r2SCAN+rVV10 run on amorphous Al3O3N network, reaction Al-N + NH3 → Al-NH2 + H-N of one molecule with one Al-N bond, at one 1.92 Å bond picked as typical, with the attacked Al bonded to 2 O and 2 N, and the leaving N to 4 Al at angles of 100°, 101° and 113° to the bond, before the molecule comes (remark: a learned potential made the glass) finished: Bader effective charge of the Al being attacked = 2.44 e, AIM charge on the departing nitrogen atom = -2.40 e
r2SCAN+rVV10 run on amorphous LaAlO3 network, reaction Al-O + CH3OH → Al-OCH3 + H-O of one molecule with one Al-O bond, at one 1.81 Å bond picked as typical, with the attacked Al bonded to 4 O, and the leaving O to 2 Al and 2 La at angles of 94°, 97° and 158° to the bond, before the molecule comes (remark: a learned potential made the glass) finished: Bader effective charge of the Al being attacked = 2.46 e, AIM charge on the departing oxygen atom = -1.62 e
r2SCAN+rVV10 run on amorphous AlN network, reaction Al-N + H2S → Al-SH + H-N of one molecule with one Al-N bond, at one 1.81 Å bond picked for a low transition state and for a low product, with the attacked Al bonded to 4 N, and the leaving N to 4 Al at angles of 86°, 109° and 126° to the bond, in the product (remark: a learned potential made the glass; other bonds change too; the attacked bond doesn't fully break) finished: Bader effective charge of the Al being attacked = 2.42 e, AIM charge on the departing nitrogen atom = -2.01 e, atoms-in-molecules (AIM) net charge of the molecule's sulfur = -0.88 e, net Bader charge on the transferring H = 0.36 e